{"compound": "face-centered cubic palladium", "system": "under 1.5 GPa", "method": "LDA", "density of states within about 0.2 eV of the Fermi energy [states/eV per atom]": 2.182, "mean Fermi velocity ⟨v_F⟩ [10⁵ m/s]": 2.937}
{"compound": "Zr3Ti2N5", "space_group": "C2/m", "method": "r2SCAN", "density of states within about 0.2 eV of the Fermi energy [states/eV per atom]": 0.384}
{"compound": "TaMo5", "space_group": "P2/m", "system": "+3% uniaxial strain along [010], other dimensions held", "method": "PBE", "density of states within about 0.2 eV of the Fermi energy [states/eV per atom]": 0.505}
{"compound": "Ba6ZrSnO2", "space_group": "No. 123", "system": "+3% uniaxial deformation along [001], cell otherwise fixed", "method": "r2SCAN", "density of states within about 0.2 eV of the Fermi energy [states/eV per atom]": 1.176}
{"compound": "α-tin", "method": "r2SCAN", "density of states within about 0.2 eV of the Fermi energy [states/eV per atom]": 0.018}
{"compound": "ZrSnSe4", "system": "ultrathin sheet, both in-plane lattice constants changed by +2.4%", "method": "RPBE", "density of states within about 0.2 eV of the Fermi energy [states/eV per atom]": 0.206}
{"compound": "HfMoS5", "space_group": "I4mm", "method": "PBE", "density of states within about 0.2 eV of the Fermi energy [states/eV per atom]": 0.549}
{"compound": "LiAg", "space_group": "No. 221", "system": "using the MgAg cell parameters", "method": "TPSS", "density of states within about 0.2 eV of the Fermi energy [states/eV per atom]": 0.297, "mean Fermi velocity ⟨v_F⟩ [10⁵ m/s]": 10.12}
{"compound": "Au4N3Br2Cl", "space_group": "No. 5", "system": "+3% uniaxial deformation along [100], cell otherwise fixed", "method": "r2SCAN", "remark": "doubtful", "density of states within about 0.2 eV of the Fermi energy [states/eV per atom]": 0.187}
{"compound": "vanadium(V) oxide (V2O5)", "space_group": "No. 65", "method": "PBEsol", "density of states within about 0.2 eV of the Fermi energy [states/eV per atom]": 0.185}
{"compound": "Co2GaAl", "space_group": "No. 123", "system": "+0.8% equibiaxial strain in (100)", "method": "optB88-vdW", "density of states within about 0.2 eV of the Fermi energy [states/eV per atom]": 0.554, "mean Fermi velocity ⟨v_F⟩ [10⁵ m/s]": 2.492, "total energy per atom referenced to zero strain [meV atom⁻¹]": 0.753, "average in-plane stress (tensile positive) [GPa]": 1.737}
{"compound": "NbSSe", "space_group": "No. 164", "method": "LDA", "density of states within about 0.2 eV of the Fermi energy [states/eV per atom]": 0.888}
{"compound": "PtAg3Sn4", "space_group": "No. 10", "method": "r²SCAN+rVV10", "density of states within about 0.2 eV of the Fermi energy [states/eV per atom]": 0.343}
{"compound": "hcp rhodium metal", "method": "LDA", "density of states within about 0.2 eV of the Fermi energy [states/eV per atom]": 1.599}
{"compound": "Fe4PtNi3", "space_group": "I4/mmm", "system": "on the lattice of Fe4CoNi3", "method": "PW91", "density of states within about 0.2 eV of the Fermi energy [states/eV per atom]": 0.683, "degree of spin polarisation around E_F [%]": -8.49, "largest atomic spin magnetic moment [μ_B]": 2.497}
{"compound": "SnGeS4", "space_group": "Cmmm", "method": "LAK", "density of states within about 0.2 eV of the Fermi energy [states/eV per atom]": 0.059}